DFT results

At the GGA-PBEsol level, SrH2PbO2Br2 [Cm, monoclinic] shows a polycrystalline transverse sound velocity of 1.518 km/s and a Debye characteristic temperature from elastic data of 190.2 K.
At the PET-MAD-S 1.6 (machine-learned potential) level, Rb2Ag2CdHgSe4 [C222] shows a polycrystalline transverse sound velocity of 1.305 km/s and a Debye characteristic temperature from elastic data of 143.7 K.
According to GGA-PBEsol, MoGaO4 [I4_1md, tetragonal] has a polycrystalline transverse sound velocity of 3.803 km/s and a Debye characteristic temperature from elastic data of 578.3 K.
According to SevenNet-l3i5 (machine-learned potential), BeAg2SiTe2Se2 [C2, monoclinic] has a polycrystalline transverse sound velocity of 1.665 km/s and a Debye characteristic temperature from elastic data of 188.1 K.
According to GGA-PBEsol, Co8Ga [I4/mmm] has a polycrystalline transverse sound velocity of 3.286 km/s and a Debye characteristic temperature from elastic data of 496.9 K.
At the EAM (force field) level, CoNiCu2 [C2/m, monoclinic] shows a polycrystalline transverse sound velocity of 2.674 km/s and a Debye characteristic temperature from elastic data of 394.0 K.
At the r²SCAN level, FeCo3 [I4/mmm, tetragonal] shows a polycrystalline transverse sound velocity of 2.764 km/s and a Debye characteristic temperature from elastic data of 415.3 K.
According to PET-MAD-S 1.6 (machine-learned potential), K2TeI3Br [Fmm2] has a polycrystalline transverse sound velocity of 1.158 km/s and a Debye characteristic temperature from elastic data of 110.3 K.
At the PET-OMAD-S (machine-learned potential) level, Ba3Mg6Cu2AgIn3 [Fmm2, orthorhombic] (remark: doubtful: it relaxed to a cell whose proportions differ from the given one's by over 8%) shows a polycrystalline transverse sound velocity of 1.174 km/s and a Debye characteristic temperature from elastic data of 132.9 K.
According to SevenNet-l3i5 (machine-learned potential), CaMg3La2Pt4 [C222, orthorhombic] has a polycrystalline transverse sound velocity of 0.882 km/s and a Debye characteristic temperature from elastic data of 106.3 K.
At the PET-OMat-S (machine-learned potential) level, MnCuFe8Pd4Ni2 [I4/mmm, tetragonal] shows a polycrystalline transverse sound velocity of 2.769 km/s and a Debye characteristic temperature from elastic data of 392.4 K.
According to MACE-MPA-0 (machine-learned potential), In4Al2B2Sb5As3 [Imm2, orthorhombic] has a polycrystalline transverse sound velocity of 1.828 km/s and a Debye characteristic temperature from elastic data of 202.9 K.
According to PET-OMat-S (machine-learned potential), NbW3C4 [Fmm2, orthorhombic] has a polycrystalline transverse sound velocity of 4.216 km/s and a Debye characteristic temperature from elastic data of 627.9 K.
At the PET-OMat-S+D3(BJ) (machine-learned potential) level, Mg2Cd2Zn4Te3Se5 [Pm, monoclinic] shows a polycrystalline transverse sound velocity of 1.881 km/s and a Debye characteristic temperature from elastic data of 209.2 K.
At the PET-MAD-S 1.6 (machine-learned potential) level, Cd2Hg8Se3STe6 [Pm, monoclinic] shows a polycrystalline transverse sound velocity of 1.298 km/s and a Debye characteristic temperature from elastic data of 136.1 K.
According to GGA-PBEsol, BaSrCdAs2 [Cmc2_1, orthorhombic] has a polycrystalline transverse sound velocity of 2.147 km/s and a Debye characteristic temperature from elastic data of 229.8 K.
According to PET-OMat-S (machine-learned potential), Y4Co2NiGa [Pmm2, orthorhombic] has a polycrystalline transverse sound velocity of 1.997 km/s and a Debye characteristic temperature from elastic data of 242.5 K.
According to r²SCAN, ZrTi2Co3Cu6 [Fmmm] has a polycrystalline transverse sound velocity of 2.669 km/s and a Debye characteristic temperature from elastic data of 385.5 K.
According to SevenNet-0 (machine-learned potential), Fe2Se2S [C2] (remark: doubtful: it relaxed to a cell whose proportions differ from the given one's by over 8%) has a polycrystalline transverse sound velocity of 2.143 km/s and a Debye characteristic temperature from elastic data of 285.1 K.
According to MACE-MPA-0 (machine-learned potential), La2SeS3 [Pc] has a polycrystalline transverse sound velocity of 2.627 km/s and a Debye characteristic temperature from elastic data of 303.1 K.
At the MACE-MPA-0 (machine-learned potential) level, Co14AgRh [Cm] shows a polycrystalline transverse sound velocity of 2.969 km/s and a Debye characteristic temperature from elastic data of 436.4 K.
According to MACE-MPA-0 (machine-learned potential), Ni6TiSi3Ge [Amm2, orthorhombic] has a polycrystalline transverse sound velocity of 3.060 km/s and a Debye characteristic temperature from elastic data of 442.7 K.
According to PET-MAD-S 1.6 (machine-learned potential), Ti5NbC2As2 [Amm2, orthorhombic] has a polycrystalline transverse sound velocity of 4.041 km/s and a Debye characteristic temperature from elastic data of 555.4 K.
According to PET-MAD-S 1.6 (machine-learned potential), Sc4SnGeN [Cmcm, orthorhombic] has a polycrystalline transverse sound velocity of 3.460 km/s and a Debye characteristic temperature from elastic data of 425.8 K.
According to MACE-MPA-0 (machine-learned potential), KRbAg2O4 [Amm2, orthorhombic] has a polycrystalline transverse sound velocity of 1.904 km/s and a Debye characteristic temperature from elastic data of 228.7 K.
According to PET-OMat-S (machine-learned potential), SrCo3Rh2P2 [Cm, monoclinic] has a polycrystalline transverse sound velocity of 2.924 km/s and a Debye characteristic temperature from elastic data of 397.2 K.
At the r²SCAN level, Cd4SeTe2S [Pm, monoclinic] shows a polycrystalline transverse sound velocity of 1.650 km/s and a Debye characteristic temperature from elastic data of 175.9 K.
According to r²SCAN, Ta2W6NbMo [Amm2, orthorhombic] has a polycrystalline transverse sound velocity of 2.650 km/s and a Debye characteristic temperature from elastic data of 347.5 K.
According to vdW-DF, Rb2TiBr2Cl4 [I4/mmm, tetragonal] has a polycrystalline transverse sound velocity of 1.495 km/s and a Debye characteristic temperature from elastic data of 156.4 K.
According to PET-OMat-S (machine-learned potential), Pd2Cu2Ag3 [Cm, monoclinic] has a polycrystalline transverse sound velocity of 1.805 km/s and a Debye characteristic temperature from elastic data of 243.7 K.
According to MACE-MPA-0 (machine-learned potential), Sc5SiSe4S [C2/m, monoclinic] has a polycrystalline transverse sound velocity of 3.358 km/s and a Debye characteristic temperature from elastic data of 396.0 K.
According to r²SCAN, Ti2CO [P4/mmm, tetragonal] has a polycrystalline transverse sound velocity of 5.768 km/s and a Debye characteristic temperature from elastic data of 885.3 K.